Computed values

Formula; Symmetry; Case; Theory; Remark; Result
(001)-oriented polar orthorhombic Hf0.5Zr0.5O2 (space group Pca2_1) between short-circuited (110)-oriented molybdenum electrodes; -; 8 cation planes thick, ordered alloy, bcc Mo strained to fit the film, abrupt single-domain model, polarization counted from cubic fluorite, with Sc in place of all the outermost cations and 1/2 O removed for each outermost cation at its top interface; r²SCAN+rVV10; "not checked against measurements; such voltages were far off in lab checks, mostly with the wrong sign"; built-in voltage (top electron barrier minus bottom, at zero displacement field) 0.22 V
4H-SiC; P63mc; Mg on Si's site next to interstitial F, on the hexagonal site of Si, net spin 0 μB at charge -1 and 1 μB at charge -2, in a metastable form at charge -1; hybrid DFT (HSE06); "a lower electronic state was found; one charge is never the lowest (negative U); the carrier changes its orbital on the way; one vibration describes it poorly; from an extrapolated curve; such barriers missed their lab check, and real ones can be far lower"; classical capture barrier from the configuration-coordinate curves (electron capture at charge -1) 2.45 eV
amorphous In-Zn oxide (In:Zn = 1:5); -; In atom (bonded to 5 O at 2.07 to 2.32 Å), defect-free, quenched sample 4; LAK on r²SCAN geometries; "such values missed their lab check, which had only other elements; a learned potential made the glass"; quadrupole coupling C_Q of ¹¹⁵In -274 MHz
(Zn, O)-codoped rock-salt Al0.67Sc0.33N with 4.17% of the cations replaced by Zn and 4.17% of the anions by O; -; stress-free, one quasi-random Al30Sc16Zn2N46O2 cell; r²SCAN+rVV10; -; volume per cation site 18.84 Å³
cassiterite (tin(IV) oxide); -; substitutional silver impurity at the tin site, net spin 2 μB at charge -1 and 1 μB at charge -2; hybrid DFT (HSE06); such barriers missed their lab check, and real ones can be far lower; "classical capture barrier from the configuration-coordinate curves (electron capture at charge -1) 0.18 eV; Marcus capture barrier (electron capture at charge -1) 0.17 eV; classical capture barrier from the configuration-coordinate curves (hole capture at charge -2) 1.30 eV; Marcus capture barrier (hole capture at charge -2) 1.03 eV"
HfZrO4 (hafnium zirconate); Pc; substitutional yttrium impurity at the zirconium site, polar orthorhombic phase, Hf and Zr in alternate (001) planes, charge 0, spin 1/2, about C1 symmetry, nucleus: O with 2 Hf at 2.11 to 2.16 Å, 1 Y at 2.38 Å and 1 O at 2.39 Å, with the most spin; r²SCAN on HSE06 geometries; "a lower, rearranged state exists; in a test radical the isotropic part was over 25% off the all-electron value"; "isotropic ¹⁷O hyperfine coupling a -76.5 MHz; axial ¹⁷O hyperfine coupling b (A∥ = a + 2b) -88.4 MHz"
the transition state of the gas-phase reaction WF6 + Si(NH2)(OSiH3)3 → W(NH2)F5 + SiF(OSiH3)3; -; "singlet path, step 1 of 2; second reactant: a molecular model of an amino group on oxide; surface modeled: silicon oxynitride"; ωB97X-D3(BJ); -; "W-F distance (bond that the reaction breaks) 2.09 Å; W-F Mayer bond order (bond that the reaction breaks) 0.48; Si-N distance (bond that the reaction breaks) 1.89 Å; Si-N Mayer bond order (bond that the reaction breaks) 0.86; W-N distance (bond that the reaction forms) 2.14 Å; W-N Mayer bond order (bond that the reaction forms) 0.74"
gas-phase ion-pair formation e⁻ + GeMe3(SMe) → GeMe3⁺ + SMe⁻ + e⁻; -; -; CCSD(T)//ωB97X-D3(BJ); not checked against measurements; thermochemical threshold energy at 0 K 7.96 eV
*RuCl2(CO) → *RuCl(CO) + *Cl on the Al/Ru-terminated RuAl(110) facet; -; -; rev-vdW-DF2; this method missed its lab check; activation barrier from the adsorbed reactant 0.15 eV
Si vacancy near the interface of SiO2 on the (11-20) face of 4H-SiC; -; 5.3 Å into the 4H-SiC from interface 1, at a site bonded to 4 C; hybrid DFT (HSE06); one site in one model; "net spin moment (charge state -2) 2 μB; shortest distance across the vacancy, C-C (charge state -2) 3.33 Å; largest Hirshfeld spin of one atom, on C (charge state -2) 0.53 μB"
F/NiSi2(111) (Si-terminated surface); -; the most weakly bound atom of an adsorbed layer of 9.8 F atoms/nm² (5 per cell), with the others left on the surface, most stable site; rev-vdW-DF2; metastable, as a structure with another adatom moved lies lower; "height of F above the clean surface's top atoms 1.68 Å; distance from F to the nearest Si 1.62 Å; distance from F to the nearest other F of the layer 2.90 Å; Bader charge of F -0.81 e"
dissociation of adsorbed SiH3Br into adsorbed SiH2Br and adsorbed H on the Si-terminated (021) surface of ZrSi2 (c < a < b setting); -; -; RPBE//rev-vdW-DF2; -; "activation barrier from the adsorbed reactant 0.24 eV; energy of the transition state relative to the gas-phase reactant 0.30 eV"
In-Ga-Zn oxide (amorphous, 1:4:1 metal atomic ratio); -; "H on metal at an O vacancy holding one H (charge -1; with two electrons trapped on metals)"; LAK on r²SCAN geometries; "such values missed their lab check, which had only other elements; a learned potential made the glass; some sites may ionize in a larger cell; some sites include a lasting rearrangement of the glass; most sites are probably less stable than at charge +1"; size of the quadrupole coupling C_Q of ²H (mean over the 5 sites where it's bonded to 1 Ga and 1 Zn) 0.071 MHz
crystalline InAs (F-43m) containing 6.25 Hg_In impurities per hundred In sites (1.1×10²¹ cm⁻³); -; periodic array of neutral dopants, at the undoped r2SCAN+rVV10 lattice, no spin-orbit coupling; DFT (r2SCAN); the same calculation in HSE06 missed its lab check; "theoretical change in the band gap (undoped host with as many holes in jellium) 0.021 eV; rise of the absorption edge (undoped host with as many holes in jellium) 0.573 eV; optical effective mass (undoped host with as many holes in jellium) 0.504 m_e; unscreened plasma energy (undoped host with as many holes in jellium) 1.74 eV"
alpha-aluminium oxide; R-3c; substitutional manganese impurity at the aluminum site, charge -1, spin 5/2, about C3 symmetry, nucleus: Al with 6 O at 1.80 to 2.00 Å, 3.16 Å from the atom with the most spin, mean of 3 alike; PBEsol on HSE06 geometries; -; "quadrupole coupling eQVzz/h of ²⁷Al -4.03 MHz; net spin on the atom (in its Voronoi cell) 0.004 electrons"
bare β-Si3N4 (10-10) surface; -; C atom (bonded to 3 H, and to Si of the surface) of intact adsorbed GaMe3, coverage 0.76 per nm²; r²SCAN ΔSCF on r²SCAN+rVV10 geometries; "not checked against measurements; partly dissociated, with a bond stretched by over 18%; at best metastable, as a reacted form is lower"; initial-state part of the C 1s shift (relative to C bonded to 3 H and Ga in gaseous GaMe3) 3.37 eV
cubic Al4Sb3As; P-43m; substitutional niobium impurity at the aluminum site, an ordered alloy; hybrid DFT (HSE06); -; "distance from the Nb atom to its nearest neighbour, As (charge +1) 2.55 Å; displacement of the Nb atom from the lattice site (charge +1) 0.13 Å; distance from the Nb atom to its nearest neighbour, As (charge 0) 2.58 Å; displacement of the Nb atom from the lattice site (charge 0) 0.13 Å; distance from the Nb atom to its nearest neighbour, As (charge -1) 2.57 Å; displacement of the Nb atom from the lattice site (charge -1) 0.40 Å"
(CH)_S defect in isolated 1L 1T-ZrS2; -; -; hybrid DFT (HSE06); not checked against measurements; formation energy when neutral (from graphite, H2 gas and α-S) 4.18 eV
aminated m-HfO2(001) with 3.8 bridging NH2/nm² and 3.8 bridging OH/nm²; -; "surface Hf atom (bonded to 5 O and N, and to O of the adsorbate; 1.2 Å below the adsorbate-free surface's top heavy atom) beside intact adsorbed EtOH, coverage 0.95 per nm²"; r²SCAN+rVV10; the surface is metastable, as it has a lower form; "shortest bond length Hf-O 2.00 Å; longest bond length Hf-O 2.23 Å; bond length Hf-N 2.21 Å; bond length Hf-O (to the adsorbate) 2.37 Å"
amorphous GeS2; -; one Kr atom, at one cell's bottleneck, centred 1.85 Å from the nearest atom of the undisturbed glass, closest contact Kr to S 3.29 Å, at the transition state; r²SCAN+rVV10; a learned potential made the glass; "Bader charge of Kr -0.01 e; largest displacement of an atom of the glass 1.76 Å; strain energy of the glass 0.67 eV"
monoclinic BiSbTe3; P2/m; tantalum in an interstitial position, an ordered alloy; hybrid DFT (HSE06); "an unsure finite-size correction; a lower state may be missing; spin-orbit coupling matters here, and is left out; less sure for a partly filled d or f shell; a charge may not be stable; this method missed its lab check"; "transition level above valence band (+5/+3) 0.15 eV; transition level below conduction band (+5/+3) 0.49 eV; transition level above valence band (+3/+2) 0.39 eV; transition level below conduction band (+3/+2) 0.24 eV; transition level above valence band (+2/+1) 0.44 eV; transition level below conduction band (+2/+1) 0.20 eV"
Ge(111), with one H on each top Ge atom; -; etch step (*Ge)Si(OH)3 + HF(g) + H2O(g) → *GeH + H2O(g) + SiF(OH)3(g) (HF breaking the last Si-Ge back bond, with H2O as the proton's relay), 1.25 nm² cell; HSE06-D3(BJ)//r²SCAN+rVV10 with a ωB97M-V cluster correction; not checked against measurements; "co-adsorption energy of both molecules before reaction (negative if bound) -0.95 eV; reaction energy (from the separated reactants to the separated products) -1.09 eV; reaction energy (from the separated reactants to the adsorbed products, before desorption) -1.76 eV; desorption energy of both gaseous products 0.68 eV"
gas-phase abstraction Ir(ethylcyclopentadienyl)(CO)2 + CH3 → Ir(cyclo[C(CHCH3)CHCHCHCH])(CO)2 + CH4; -; -; PBE0-D3(BJ)//ωB97X-D3(BJ); the same calculation in ωB97M-V missed its lab check on transition metals' reaction enthalpies; reaction enthalpy at 298 K -72.9 kJ/mol
wurtzite Zn0.67Mg0.33O with gallium substituted on 8.33% of cation sites and a compensating cation-vacancy concentration of 4.17% of cation sites; -; stress-free, one quasi-random Zn26Mg16Ga4O48 cell; DFT (LDA); the same calculation in r2SCAN+rVV10 missed its lab check; "optical permittivity perpendicular to c 3.91; optical permittivity along c 3.99"
H interstitial near the Al2O3/4H-SiC(0001) interface; -; 4.6 Å into the amorphous Al2O3 from interface 2, the C face, (000-1), of 4H-SiC against Al2O3, bonded to 1 O at charge +1, bonded to 1 O at charge -1, Fermi level at the VBM of 4H-SiC, against H2 molecules; hybrid DFT (HSE06); "one site in one model; includes a wider rearrangement of the stack; involves a charge that breaks a bond of the interface's own; the H stays a proton, with its electrons on the stack's own atoms; its depth differs with its charge; not checked against measurements"; formation energy (charge -1) 0.74 eV
HI* dissociation into H* and I* on (CH3)3CN-covered Mo(110) ((CH3)3CN coverage 2.9 nm⁻²); -; 1.75 nm² cell; RPBE//rev-vdW-DF2; the saddle is mainly another motion than the bond's breaking; reverse activation barrier from the separately adsorbed products 2.61 eV
α-quartz SiO2; P3221; Ga on Si's site next to Sn on Si's site, in its lowest form at each charge; DD-r²SCAN; "the pair may not be bound; not checked against measurements"; "transition level above valence band (0/-1) 3.41 eV; pressure coefficient of the transition level's height above the valence band (0/-1) 25 meV/GPa; pressure coefficient of the transition level's depth below the conduction band (0/-1) 104 meV/GPa"
GaN with dual cation substitution by Mg (4.17%) and Ta (2.08%) in the layered-hexagonal (h-BN-type) phase, layers held planar; -; stress-free, one quasi-random Ga45Mg2TaN48 cell; DFT (LDA); the same calculation in HSE06 missed its lab check; theoretical band gap (counting any defect levels) 1.63 eV
a-HfO2-coated a-In2O3; -; "Hf atom (bonded to 6 O at 2.02 to 2.23 Å; 3.3 Å from the defect's centre; 0.6 Å into the amorphous HfO2 from the interface) at an O vacancy with added N (charge +5; 1.6 Å into the amorphous In2O3 from the interface) in a stack"; PBEsol ΔSCF on HSE06 geometries; "atoms' shifts narrowly missed their lab check; one small model of the interface; includes a wider rearrangement of the stack; atoms move off their sites; the frozen core made Hf's shifts 21% too large in test molecules"; "core-level Hf 4f binding-energy shift (relative to the same atom without the defect) 0.54 eV; initial-state part of the Hf 4f shift (relative to the same atom without the defect) 0.56 eV; final-state (screening) part of the Hf 4f shift (relative to the same atom without the defect) -0.02 eV"
tetragonal TiTaN2; I41/amd; substitutional bismuth impurity at the nitrogen site, an ordered alloy; DFT (r2SCAN); not checked against measurements; solution energy (against bulk Bi and N2) 11.97 eV
a-Ga2O3; -; "Ga atom (bonded to 4 O; 3.44 Å from the defect) at interstitial H (charge -1; as H on metal; nearest metals Ga at 1.6 Å, Ga at 1.8 Å, Ga at 3.3 Å, Ga at 3.3 Å and Ga at 3.4 Å)"; DFT (r2SCAN); "not checked against measurements; a learned potential made the glass; usually not the lowest form at this charge; without the cell's charged background, about 0.2 eV higher per unit of positive charge; with the core hole its sign may differ"; "initial-state Ga 1s binding-energy shift (relative to its element's mean in the defect-free film) 0.08 eV; initial-state Ga 1s binding-energy shift (relative to the same atom without the defect) -0.04 eV"
zinc blende ZnO with La on 8.33% of the cation sites and compensating vacancies on 4.17% of the cation sites; -; stress-free, one quasi-random Zn42La4O48 cell; r²SCAN+rVV10; not checked against measurements; energy relative to the wurtzite phase 5.6 meV per formula unit